Ti2ZnSb3 (P-4m2) / r²SCAN / ρ_calc: 7.21 g/cc / E_coh per atom: 3.45 eV/atom / density of states at the Fermi level: 0.555 per eV per atom
PdCd2La2O7 (C2) / r²SCAN / net magnetization: 0.00 Bohr magnetons per atom
BiSrO2Cl (I4mm) / r2SCAN+rVV10 / net magnetization: 0.00 Bohr magnetons per atom
La3Tm2Ru2 (C2/c), (11-1) surface / r²SCAN / surface energy σ: 0.93 J m-2
Ag2Pd5Mg (P2/m) / r²SCAN / ρ_calc: 10.28 g/cc / decomposition energy (negative if stable): 16 meV/atom / E_coh per atom: 3.75 eV/atom / density of states at the Fermi level: 0.55 per eV per atom
Al7PtF24 (C2/m) / r²SCAN / E_f: -3.50 eV/atom
Bi3Pd (R-3m) / r²SCAN / ρ_calc: 10.19 g/cc / decomposition energy (negative if stable): 50 meV/atom / E_coh per atom: 2.85 eV/atom / density of states at the Fermi level: 0.41 per eV per atom
AuCu2O4 (C2/m) / r²SCAN (remark: the magnetic order is undecided) / net magnetization: 0.00 Bohr magnetons per atom
La3GaO6 (Ia-3), no spin / r2SCAN+rVV10 / E_f: -3.11 eV/atom
Ac9BaGe2S8 (P4/nmm) / r²SCAN / V/N: 30.2 Å^3/atom
LaMn3Se8O23F (P1) / HSE / V/N: 16.1 Å^3/atom
rutile germanium dioxide, (1 0 0) slab / band alignment in G0W0 (on r2SCAN's bands) / E_vac − E_VBM at the G0W0 level: 10.12 eV / G0W0 electron affinity: 5.63 eV